ordered Ga0.5Al0.5As0.125P0.125Sb0.75 (Cm, no. 8), P = 6 GPa; DFT (PBEsol); volume: 24.8 Å³/atom